Computed values

| formula | space group | functional | remark | E_f [eV/atom] |
|---|---|---|---|---|
| HS | Fm3̄m, No. 225 | r2SCAN+rVV10 | - | 1.19 |
| YSc₃AlInN₆ | Pmm2, No. 25 | DFT-PBE | doubtful: it includes the strain energy of another functional's geometry | -1.45 |
| RuCoAl2 | I41/amd | DFT-PBEsol | - | -0.63 |
| Co2Al3 | R-3m | DFT-PBEsol | - | -0.23 |